{"compound": "SnCl₄ on hydroxylated α-quartz SiO₂(0001) with 9.7 geminal (Q2) silanols per nm²", "system": "not dissociated, surface concentration 0.70E14 cm-2", "method": "r²SCAN+rVV10", "shortest Sn_ads–O_surf bond distance [Å]": 2.37, "length of the shortest O-H···Cl H-bond, measured from the surface H atom to the acceptor [Å]": 2.40, "maximum change in Sn–Cl bond length upon adsorption [Å]": 0.046}